{"formula": "Ca2CuNiN2", "sg": "P42/mnm", "case": "(001) surface", "xc": "GGA-PBEsol", "surface energy σ [J m⁻²]": 1.4}
{"formula": "(311) spinel CdCr2S4 surface", "xc": "r²SCAN", "surface energy σ [J m⁻²]": 0.9}